Simulation summary

According to r²SCAN+rVV10, OsGaOCl4 [C2/m] has a N(E) within ~0.2 eV of E_F of 0.286 states/eV per atom.
According to HSE06, Hf2SiP3 [P-4m2] has a N(E) within ~0.2 eV of E_F of 0.205 states/eV per atom.
At the optB88-vdW level, Au2Cd3 [R-3m] shows a N(E) within ~0.2 eV of E_F of 0.332 states/eV per atom.
According to LDA, Cd5S2Se3 [R-3m] has a N(E) within ~0.2 eV of E_F of 0.246 states/eV per atom.
At the r2SCAN level, SrY2P [R-3m] (on the lattice of CaY2P) shows a N(E) within ~0.2 eV of E_F of 0.946 states/eV per atom, an average electron speed at the Fermi level of 2.388 10⁵ m/s, an orientationally averaged unscreened plasma frequency of 2.387 eV, a Drude ħω_p (ab-plane component) of 2.779 eV, an unscreened plasma frequency along c of 1.285 eV and a product of resistivity and electron mean free path, averaged over directions of 24.92 10⁻¹⁶ Ω m².
At the SCAN+rVV10 level, La2ZnAl3 [R-3m] shows a N(E) within ~0.2 eV of E_F of 0.467 states/eV per atom.
At the optB88-vdW+SOC level, VFeCoSi [F-43m] shows a N(E) within ~0.2 eV of E_F of 0.549 states/eV per atom, a maximum local spin moment of 1.020 μB and a maximum absolute m_orb over all atomic sites of 0.023 μB.
According to HSE06, Pt2NiZn [Cmmm] has a N(E) within ~0.2 eV of E_F of 0.666 states/eV per atom, an average electron speed at the Fermi level of 4.403 10⁵ m/s, a modulus of rigidity (Hill average) of 75.16 GPa, an aggregate Young's modulus Y (VRH) of 201.9 GPa, a Poisson's ratio (Hill) of 0.343 and a longitudinal wave velocity of the polycrystalline aggregate of 4.466 km/s.
According to r2SCAN, PbSi2Ge2 [Cm] has a N(E) within ~0.2 eV of E_F of 0.043 states/eV per atom.
At the rVV10 level, 1T-niobium(IV) telluride (+2.25% uniaxial strain along [11-20], other dimensions held) shows a N(E) within ~0.2 eV of E_F of 0.738 states/eV per atom, an average electron speed at the Fermi level of 3.933 10⁵ m/s, a strain energy per atom of 4.026 meV atom⁻¹ and a uniaxial stress (tension positive) of 2.014 GPa.
At the SOGGA level, Ru5Ge [P2/m] (+2% uniaxial strain along [010]) shows a N(E) within ~0.2 eV of E_F of 1.042 states/eV per atom, a strain energy per atom of 4.207 meV atom⁻¹ and a uniaxial stress (tension positive) of 5.214 GPa.
At the PBEsol level, FeAuNi [I4mm] shows a N(E) within ~0.2 eV of E_F of 0.981 states/eV per atom, an average electron speed at the Fermi level of 2.913 10⁵ m/s, a degree of spin polarisation around E_F of -66.68 % and a maximum local spin moment of 2.777 μB.
According to HSE06, VWAl [I4mm] has a N(E) within ~0.2 eV of E_F of 0.322 states/eV per atom and an average electron speed at the Fermi level of 4.266 10⁵ m/s.
At the rMS-RPBEl level, Y3As2Bi [P-3m1] shows a N(E) within ~0.2 eV of E_F of 0.216 states/eV per atom.
At the PBEsol level, TiNb5 [Cmmm] (at 7.5 GPa) shows a N(E) within ~0.2 eV of E_F of 1.488 states/eV per atom.
At the HSE06 level, GeSbTe3 [P21/m] (at 0.5 GPa) (remark: doubtful) shows a N(E) within ~0.2 eV of E_F of 0.467 states/eV per atom.
According to LDA, delafossite PdCoO2 [R-3m] (at 2.5 GPa) has a N(E) within ~0.2 eV of E_F of 0.149 states/eV per atom.
According to LDA, NbWSiC3 [P3m1] (+1.6% biaxial strain in the (10-10) plane, other dimensions held) has a N(E) within ~0.2 eV of E_F of 0.462 states/eV per atom, a strain energy per atom of 11.07 meV atom⁻¹ and a mean in-plane stress σ_∥ (positive = tensile) of 8.607 GPa.
At the HSE06 level, LaRu2Zn3 [P6/mmm] shows a N(E) within ~0.2 eV of E_F of 0.590 states/eV per atom.
According to LAK, FeCo4Ni [P3m1] has a N(E) within ~0.2 eV of E_F of 0.672 states/eV per atom, a degree of spin polarisation around E_F of -64.88 % and a maximum local spin moment of 2.854 μB.
At the PBEsol level, CoPdAg2In [P3m1] shows a N(E) within ~0.2 eV of E_F of 1.065 states/eV per atom, a degree of spin polarisation around E_F of -63.55 %, a modulus of rigidity (Hill average) of 18.92 GPa, an aggregate Young's modulus Y (VRH) of 53.77 GPa, a C11 of 145.9 GPa and a C12 of 115.7 GPa.
According to PBEsol, InGa3N3As [Cm] (+3% biaxial strain in the (010) plane) has a N(E) within ~0.2 eV of E_F of 0.099 states/eV per atom, a strain energy per atom of 18.94 meV atom⁻¹ and a mean in-plane stress σ_∥ (positive = tensile) of 6.403 GPa.
At the HSE06 level, VIr3 [P63/mmc] shows a N(E) within ~0.2 eV of E_F of 0.302 states/eV per atom.
At the PBEsol level, TiCo2Pt [P4/mmm] (-0.75% biaxial strain in the (001) plane) (remark: doubtful: the cells may be in different spin or electronic states, so their differences needn't come from the stated change) shows a N(E) within ~0.2 eV of E_F of 0.850 states/eV per atom, an average electron speed at the Fermi level of 3.000 10⁵ m/s, a maximum local spin moment of 0.000 μB, a strain energy per atom of -4.672 meV atom⁻¹ and a mean in-plane stress σ_∥ (positive = tensile) of -2.469 GPa.
According to LDA, TiPtAl [P63/mmc] has a N(E) within ~0.2 eV of E_F of 0.699 states/eV per atom.
According to HSE06, CuSiP2 [I-42d] has a N(E) within ~0.2 eV of E_F of 0.462 states/eV per atom, a C11 of 95.90 GPa, a C12 of 110.2 GPa, a C13 of 83.93 GPa, a C33 of 127.3 GPa and a C44 of -9.30 GPa.
According to PBEsol, Mo3W [Pm-3n] (on the lattice of Ta3W) (remark: doubtful) has a N(E) within ~0.2 eV of E_F of 0.551 states/eV per atom.
According to LDA (VWN), TiGa2Al3 [P-4m2] has a N(E) within ~0.2 eV of E_F of 0.427 states/eV per atom.
According to vdW-DF3-opt1, B19 CdAu [Pmma] has a N(E) within ~0.2 eV of E_F of 0.292 states/eV per atom and an average electron speed at the Fermi level of 12.44 10⁵ m/s.
According to LDA, TaNbAu [P4/nmm] has a N(E) within ~0.2 eV of E_F of 0.706 states/eV per atom.
At the LDA level, HfZrN2 [R-3m] shows a N(E) within ~0.2 eV of E_F of 0.304 states/eV per atom, an average electron speed at the Fermi level of 8.943 10⁵ m/s and a ΔE relative to P63/mmc of 25.05 meV atom⁻¹.
At the HSE06 level, In3Al2N4As [R3m] (-2% biaxial strain in the (10-10) plane) shows a N(E) within ~0.2 eV of E_F of 0.045 states/eV per atom, a strain energy per atom of 8.748 meV atom⁻¹ and a mean in-plane stress σ_∥ (positive = tensile) of -4.593 GPa.